Calculated properties

1. coincidence interface of Cu(111) with O-terminated α-Al2O3(0001), 13:4 coincidence cell, rotation angle 13.9°, Al2O3 strained by -4.2% and -4.2%: DFT (PBEsol) (remark: not checked against measurements; an idealized interface; the partner is strained, as a thick film wouldn't be; the bare oxygen-rich face may have a lower form; its electronic or magnetic state is unsure) work of cleaving inside the Cu, leaving its interfacial layer attached 3.31 J/m2